Simulation summary

r2SCAN predicts that CuGa5S8 in P-42m has a largest Pockels coefficient of 2.53 pm/V, a largest n3r of 38.8 pm/V and a largest n3r over the permittivity along the field of 4.04 pm/V.